Computed values

Formula, Space group, Functional, Result
CsCd(SCN)₃, "P2₁/c, No. 14", r2SCAN meta-GGA, elastic constant (C46) -0.2 GPa
ZrTaZn6, P4/mmm, r2SCAN meta-GGA, elastic constant (C11) 174 GPa; elastic constant (C12) 97.7 GPa; elastic constant (C13) 97.9 GPa; elastic constant (C33) 178 GPa; elastic constant (C44) 87.9 GPa; elastic constant (C66) 86.4 GPa
TaNb₂Co₉, "R3̄m, No. 166", r2SCAN meta-GGA, elastic constant (C11) 364 GPa; elastic constant (C12) 228 GPa; elastic constant (C13) 139 GPa; elastic constant (C33) 448 GPa; elastic constant (C44) 75.5 GPa; elastic constant (C14) -46.9 GPa
RhCu₅Zn₆, "Cmmm, No. 65", r2SCAN meta-GGA, elastic constant (C44) 91.5 GPa; elastic constant (C55) 91.4 GPa; elastic constant (C66) 60.0 GPa
Ca₃AgAu₆Ge₄, "Imm2, No. 44", r2SCAN meta-GGA, elastic constant (C11) 140 GPa; elastic constant (C12) 57.8 GPa; elastic constant (C13) 79.5 GPa; elastic constant (C22) 115 GPa; elastic constant (C23) 75.9 GPa; elastic constant (C33) 115 GPa
Y₈Si₃AsTe₃, "R3̄m, No. 166", r2SCAN+rVV10, elastic constant (C11) 118 GPa; elastic constant (C12) 32.5 GPa; elastic constant (C13) 41.5 GPa; elastic constant (C33) 98.1 GPa; elastic constant (C44) 51.5 GPa; elastic constant (C14) -16.7 GPa
C₄H₁₀I₃NZr, "P1̄, No. 2", r2SCAN+rVV10, elastic constant (C44) 4.2 GPa; elastic constant (C55) 6.1 GPa; elastic constant (C66) 6.2 GPa; elastic constant (C14) 0.6 GPa; elastic constant (C15) 0.4 GPa; elastic constant (C16) 2.2 GPa
Sr₃Ni₂Sn₃, "C2/m, No. 12", r2SCAN meta-GGA, elastic constant (C11) 66.4 GPa; elastic constant (C12) 39.2 GPa; elastic constant (C13) 12.5 GPa; elastic constant (C22) 100 GPa; elastic constant (C23) 24.5 GPa; elastic constant (C33) 66.7 GPa
Nb₂Cr₃Si, "R3̄m, No. 166", r2SCAN meta-GGA, elastic constant (C11) 398 GPa; elastic constant (C12) 172 GPa; elastic constant (C13) 142 GPa; elastic constant (C33) 437 GPa; elastic constant (C44) 123 GPa; elastic constant (C14) 6.6 GPa
Ba₂PtAg, "Amm2, No. 38", r2SCAN meta-GGA, elastic constant (C44) 14.7 GPa; elastic constant (C55) 19.1 GPa; elastic constant (C66) 19.3 GPa
SrMo₆Se₄S₄, "P1, No. 1", r2SCAN meta-GGA, elastic constant (C11) 125 GPa; elastic constant (C12) 38.6 GPa; elastic constant (C13) 32.2 GPa; elastic constant (C22) 111 GPa; elastic constant (C23) 41.6 GPa; elastic constant (C33) 126 GPa
CuZn₄Al, "Fmmm, No. 69", r2SCAN meta-GGA, elastic constant (C11) 114 GPa; elastic constant (C12) 83.4 GPa; elastic constant (C13) 56.2 GPa; elastic constant (C22) 120 GPa; elastic constant (C23) 52.0 GPa; elastic constant (C33) 212 GPa